[r2SCAN] wurtzite GaN alloyed with Lu at 8.33% of the cation sites, (0001) film, -2% epitaxial strain, one Ga44Lu4N48 SQS supercell (remark: the same calculation in r2SCAN+rVV10 missed its lab check): ε∞ (E ⊥ c) = 5.39, high-frequency relative permittivity ε∞ along c = 5.69